Computed values

Task: estimate the PBEsol + non-self-consistent spin-orbit coupling on rescaled r²SCAN geometries result for a freestanding 0.8-nm-thick (0001)-oriented thin film of MoP (molybdenum phosphide) in P-6m2 (5 atomic planes, Mo termination on each side, ordered Cl adsorption on the top surface at 5.5 atoms nm⁻², [1-100] transport at 300 K) (remark: not checked against measurements; the adsorbed atoms are so close that they probably repel and overlap; for the clean film: functionals differ widely on its moments).
Answer: ratio to the clean film's ballistic conductance (along the same crystal direction) 0.725

Q: What does PBEsol + non-self-consistent spin-orbit coupling on rescaled r²SCAN geometries give for a freestanding 0.68-nm-thick (110)-oriented thin film of Ir in Fm-3m (thickness: 5 atomic layers, top-side adsorbate: ordered O at 9.5 atoms/nm², temperature: 300 K, transport direction: [001]) (remark: not checked against measurements; for the clean film: functionals differ widely on its moments)?
A: The ratio to the clean film's ballistic conductance (along the same crystal direction) is 0.737.

Task: estimate the PBEsol on rescaled r²SCAN geometries result for a freestanding 1.1-nm-thick (111)-oriented thin film of Rh in Fm-3m (thickness: 5 atomic layers, top-side adsorbate: ordered F at 8 atoms/nm², temperature: 300 K, transport direction: [10-1]) (remark: not checked against measurements; for the clean film: functionals differ widely on its moments).
Answer: ratio to the clean film's ballistic conductance (along the same crystal direction) 0.795

Task: estimate the PBEsol on rescaled r²SCAN geometries result for a free-standing 0.84 nm thick (001) film of NiSi in Pnma (12 atomic layers, both faces Si-terminated and cut 0.59 Å above the next Ni layer, with 5.9 N atoms/nm² adsorbed in an ordered layer on the top face, 300 K, current along [010]) (remark: not checked against measurements; for the clean film: a slightly lower magnetic state may exist).
Answer: ratio to the clean film's ballistic conductance (along the same crystal direction) 1.08

Task: estimate the r2SCAN result for a freestanding 1.18-nm-thick (001)-oriented thin film of NbAs (niobium arsenide) in I41md (thickness: 8 atomic layers, termination: asymmetric (Nb on top), top-side adsorbate: ordered N at 8.3 atoms/nm², temperature: 300 K, transport axis: in-plane <100> with the higher conductance) (remark: not checked against measurements; for the clean film: magnetic here, unlike the bulk, perhaps spuriously).
Answer: ratio to the clean film's ballistic conductance (along the same crystal direction) 1.43

Q: What does r2SCAN give for a freestanding 0.62-nm-thick (111)-oriented thin film of NiSi2 (nickel silicide) in Fm-3m (6 atomic layers thick, terminated on each side by Si 0.78 Å above the next Ni plane before relaxation, ordered top-side H adsorption at 8×10¹⁴ atoms/cm², [10-1] transport at 300 K) (remark: not checked against measurements; magnetic here, unlike the bulk, perhaps spuriously; for the clean film: a slightly lower magnetic state may exist)?
A: The ratio to the clean film's ballistic conductance (along the same crystal direction) is 0.828.

Task: estimate the r2SCAN result for a freestanding 2.95-nm-thick (110)-oriented thin film of RuAl intermetallic in Pm-3m (thickness: 14 atomic layers, top-side adsorbate: ordered H at 7.9 atoms/nm², temperature: 300 K, transport direction: [1-10]) (remark: not checked against measurements; a slightly lower magnetic state may exist; for the clean film: magnetic here, unlike the bulk, perhaps spuriously; for the clean film: functionals differ widely on its moments).
Answer: ratio to the clean film's ballistic conductance (along the same crystal direction) 0.931

Task: estimate the r2SCAN result for a freestanding 1.1-nm-thick (100)-oriented thin film of Mo in Im-3m (thickness: 7 atomic layers, top-side adsorbate: ordered H at 10.1 atoms/nm², temperature: 300 K, transport direction: [011]) (remark: not checked against measurements; for the clean film: magnetic here, unlike the bulk, perhaps spuriously; for the clean film: functionals differ widely on its moments).
Answer: ratio to the clean film's ballistic conductance (along the same crystal direction) 0.951

Q: What does RPBE on rescaled r²SCAN geometries give for a freestanding 0.72-nm-thick (0001)-oriented thin film of TaN (tantalum nitride) in P-6m2 (5 atomic planes, Ta termination on each side, ordered O adsorption on the top surface at 6.7 atoms nm⁻², [1-100] transport at 300 K) (remark: not checked against measurements; a slightly lower magnetic state may exist; for the clean film: functionals differ widely on its moments)?
A: The ratio to the clean film's ballistic conductance (along the same crystal direction) is 0.896.